DFT results

LAK on r2SCAN geometries gives an O atom (bonded to 2 In, 1 Ga and 1 Zn; 3.84 Å from the defect) at an O vacancy (charge +2; the missing O was bonded to 2 In and 2 Ga; nearest metals Ga at 2.0 Å, Ga at 2.3 Å, In at 2.5 Å, In at 2.5 Å and Ga at 3.0 Å) in amorphous InGaZnO4 (cooled at 3 K/ps) (remark: such values missed their lab check; a learned potential made the glass) a NQCC C_Q for ¹⁷O of 2.15 MHz.